Within M06-HF, RhThAs [F-43m] is found to have an energy at which optical absorption first reaches 10 per micrometre of 5.619 eV, a reflectance at 589 nm of 24.55 %, a n at 589 nm of 2.964, a k at 589 nm of 0.000, a n at 193 nm of 5.017 and a k at 193 nm of 2.770.